Computed values

TaWN$_2$ (Cmc2$_1$, #36), (110) slab, film 12.2 angstroms in thickness by PET-MAD-S 1.6 (machine-learned potential) → surface energy 2.23 J m⁻²